Simulation summary

formula, space group, method, Pt–neighbour distance averaged over the 6 closest atoms [Å]
ScNi2Pt3, Cmmm, DFT-r2SCAN, 2.585